First-principles data

When the etch step (*O)2SiF2 + CF2(g) → (*O)SiF2-CF2-*O (CF2 inserting into the Si-O back bond; once the site has reacted with 1 HF) on SiO2 (amorphous, OH surface density 4.1/nm²) (Si–F = 1.57/1.58 Å and Si–O = 1.59/1.61 Å for one Si of the site before scission of its 1.61 Å bond, 1.45 nm² supercell) is calculated with r2SCAN+rVV10 (remark: one patch of a glass that a learned potential made; one site of one small amorphous model; the surface is metastable, as it has a lower form), the highest occupied level of the slab (before the step, relative to vacuum) is -8.03 eV, the lowest unoccupied level of the slab (before the step, relative to vacuum) is -1.70 eV and the change in the cell's outward dipole (with the products adsorbed, from the surface before the step) is -0.06 e Å.
When the etch step (*Si)2(*SiH)SiI + HI(g) → (*Si)2SiI2 + *SiH2 (HI breaking the Si-Si dimer bond) on Si(100)(2×1) with two H atoms per dimer (one on each Si) (computational cell spanning 1.18 nm² in the surface plane) is calculated with r2SCAN+rVV10 (remark: its k-points omit Γ, so the gap may be too wide), the highest occupied level of the slab (before the step, relative to vacuum) is -5.44 eV, the lowest unoccupied level of the slab (before the step, relative to vacuum) is -3.76 eV, the highest occupied level of the slab (after the step, with any gaseous product gone, relative to vacuum) is -5.34 eV and the lowest unoccupied level of the slab (after the step, with any gaseous product gone, relative to vacuum) is -3.60 eV.
We ran HSE06//r2SCAN+rVV10 on HF/hydroxylated m-HfO2(001), θ(HF) = 5.7 nm⁻², bridging OH before adsorption 7.6 nm⁻² (simulation cell with a 1.05 nm² cross-section parallel to the surface) (remark: a rebuilt layer, which a real surface needn't reach) and found that its highest occupied level of the slab (relative to vacuum) is -7.56 eV and its lowest unoccupied level of the slab (relative to vacuum) is -1.70 eV.